First-principles data

With r²SCAN, we obtain for MgCuIn₄ [I4/mcm] a width of the hyperbolic frequency range of 0.00 eV and an average interband ε₂ between 800 and 2500 nm of 74.